Simulation summary

monoclinic Ac<sub>2</sub>BiK<sub>3</sub>O<sub>6</sub> (C2/m, #12) by r2SCAN shifted to the HSE06 gap + SOC => photon energy hν at the 1 per micron onset of direct absorption 4.06 eV, calculated absorption onset energy minus bandgap 0.05 eV, photon energy hν at the 10 per micron onset of direct absorption 4.06 eV, α at 589 nm (direct transitions only) 0.00 per μm, theoretical maximum power conversion efficiency of a 0.5 μm thick solar cell from direct absorption 0.0 %